We ran r²SCAN on Ni dissolved in molybdenum disilicide (MoSi2) (space group I4/mmm, tetragonal) (chemical potentials bounded by the elemental phases or spontaneous vacancy formation, competing compounds not considered) (remark: not checked against measurements; may not be converged with the cell's size; this route is in doubt) and found that its equilibrium interstitial diffusion activation energy Q in the Mo-rich limit, measured from its lowest-energy site is 4.49 eV and its equilibrium interstitial diffusion activation energy Q in the Si-rich limit, measured from its lowest-energy site is 4.43 eV.

When Mn dissolved in dititanium nitride (Ti2N) (space group P42/mnm, tetragonal) (chemical potentials bounded by the elemental phases or spontaneous vacancy formation, competing compounds not considered) is calculated with RPBE on r2SCAN geometries (remark: not checked against measurements), the equilibrium interstitial diffusion activation energy Q in the Ti-rich limit, measured from its lowest-energy site is 2.36 eV and the equilibrium interstitial diffusion activation energy Q in the N-rich limit, measured from its lowest-energy site is 4.13 eV.

When Rh dissolved in titanium disilicide (TiSi2) (space group Fddd, orthorhombic) (chemical potentials bounded by the elemental phases or spontaneous vacancy formation, competing compounds not considered) is calculated with r²SCAN (remark: not checked against measurements), the equilibrium interstitial diffusion activation energy Q in the Ti-rich limit, measured from its lowest-energy site is 2.37 eV and the equilibrium interstitial diffusion activation energy Q in the Si-rich limit, measured from its lowest-energy site is 3.42 eV.

When W dissolved in Nb4N3 (space group I4/mmm, tetragonal) (chemical potentials bounded by the elemental phases or spontaneous vacancy formation, competing compounds not considered) is calculated with PBEsol on r2SCAN geometries (remark: not checked against measurements; this route is in doubt), the equilibrium interstitial diffusion activation energy Q in the Nb-rich limit, measured from its lowest-energy site is 9.37 eV and the equilibrium interstitial diffusion activation energy Q in the N-rich limit, measured from its lowest-energy site is 11.41 eV.

We ran optB86b-vdW on r2SCAN geometries on dissolved Cu in CoSi2 (space group Fm-3m) (rich limits set by the pure elements or spontaneous vacancies, ignoring other compounds) (remark: not checked against measurements; a lower, disordered structure isn't counted; this route is in doubt) and found that its equilibrium interstitial diffusion activation energy Q in the Co-rich limit, measured from its lowest-energy site is 2.75 eV and its equilibrium interstitial diffusion activation energy Q in the Si-rich limit, measured from its lowest-energy site is 3.52 eV.

When In dissolved in nickel monosilicide (NiSi) (space group Pnma, orthorhombic) (chemical potentials bounded by the elemental phases or spontaneous vacancy formation, competing compounds not considered) is calculated with RPBE on r2SCAN geometries (remark: not checked against measurements), the equilibrium interstitial diffusion activation energy Q in the Ni-rich limit, measured from its lowest-energy site is 4.95 eV and the equilibrium interstitial diffusion activation energy Q in the Si-rich limit, measured from its lowest-energy site is 4.02 eV.

When dissolved Co in W (space group Pm-3n) is calculated with PBEsol on r2SCAN geometries (remark: the same calculation in r2SCAN missed its lab check), the equilibrium interstitial diffusion activation energy Q, measured from its lowest-energy site is 4.65 eV.

When dissolved Ru in Zr (space group P63/mmc) is calculated with RPBE on r2SCAN geometries (remark: the same calculation in r2SCAN missed its lab check), the equilibrium interstitial diffusion activation energy Q, measured from its lowest-energy site is 0.98 eV.

We ran optB86b-vdW on r2SCAN geometries on Na dissolved in tungsten disilicide (WSi2) (space group I4/mmm, tetragonal) (chemical potentials bounded by the elemental phases or spontaneous vacancy formation, competing compounds not considered) (remark: not checked against measurements; may not be converged with the cell's size; this route is in doubt) and found that its equilibrium interstitial diffusion activation energy Q in the W-rich limit, measured from its lowest-energy site is 7.22 eV and its equilibrium interstitial diffusion activation energy Q in the Si-rich limit, measured from its lowest-energy site is 6.91 eV.

When Ru dissolved in zirconium nitride (ZrN) (space group Fm-3m, cubic) (chemical potentials bounded by the elemental phases or spontaneous vacancy formation, competing compounds not considered) is calculated with RPBE on r2SCAN geometries (remark: not checked against measurements), the equilibrium interstitial diffusion activation energy Q in the Zr-rich limit, measured from its lowest-energy site is 4.72 eV and the equilibrium interstitial diffusion activation energy Q in the N-rich limit, measured from its lowest-energy site is 6.21 eV.

We ran RPBE on r2SCAN geometries on Ni dissolved in tantalum disilicide (TaSi2) (space group P6222, hexagonal) (chemical potentials bounded by the elemental phases or spontaneous vacancy formation, competing compounds not considered) (remark: not checked against measurements) and found that its equilibrium interstitial diffusion activation energy Q in the Ta-rich limit, measured from its lowest-energy site is 3.64 eV and its equilibrium interstitial diffusion activation energy Q in the Si-rich limit, measured from its lowest-energy site is 2.98 eV.

When W dissolved in molybdenum mononitride (MoN) (space group Pnma, orthorhombic) (chemical potentials bounded by the elemental phases or spontaneous vacancy formation, competing compounds not considered) is calculated with RPBE on r2SCAN geometries (remark: not checked against measurements; the perfect host can distort, which makes this less sure; this route is in doubt), the equilibrium interstitial diffusion activation energy Q in the Mo-rich limit, measured from its lowest-energy site is 10.22 eV and the equilibrium interstitial diffusion activation energy Q in the N-rich limit, measured from its lowest-energy site is 10.66 eV.

We ran RPBE on r2SCAN geometries on Pt dissolved in titanium carbide (TiC) (space group Fm-3m, cubic) (chemical potentials bounded by the elemental phases or spontaneous vacancy formation, competing compounds not considered) (remark: not checked against measurements) and found that its equilibrium interstitial diffusion activation energy Q in the Ti-rich limit, measured from its lowest-energy site is 6.22 eV and its equilibrium interstitial diffusion activation energy Q in the C-rich limit, measured from its lowest-energy site is 6.72 eV.

When Au dissolved in tantalum carbide (TaC) (space group Fm-3m, cubic) (chemical potentials bounded by the elemental phases or spontaneous vacancy formation, competing compounds not considered) is calculated with RPBE on r2SCAN geometries (remark: not checked against measurements), the equilibrium interstitial diffusion activation energy Q in the Ta-rich limit, measured from its lowest-energy site is 8.40 eV and the equilibrium interstitial diffusion activation energy Q in the C-rich limit, measured from its lowest-energy site is 8.02 eV.

We ran RPBE on r2SCAN geometries on dissolved Cu in Ta2N (space group P-31m) (rich limits set by the pure elements or spontaneous vacancies, ignoring other compounds) (remark: not checked against measurements) and found that its equilibrium interstitial diffusion activation energy Q in the Ta-rich limit, measured from its lowest-energy site is 3.81 eV and its equilibrium interstitial diffusion activation energy Q in the N-rich limit, measured from its lowest-energy site is 4.99 eV.

When dissolved Cu in TiN (space group Fm-3m) (rich limits set by the pure elements or spontaneous vacancies, ignoring other compounds) is calculated with r²SCAN (remark: not checked against measurements), the equilibrium interstitial diffusion activation energy Q in the Ti-rich limit, measured from its lowest-energy site is 5.42 eV and the equilibrium interstitial diffusion activation energy Q in the N-rich limit, measured from its lowest-energy site is 7.43 eV.